PbBr2, sheet | DFT-PBEsol | theoretical minimum direct band gap: 3.102 eV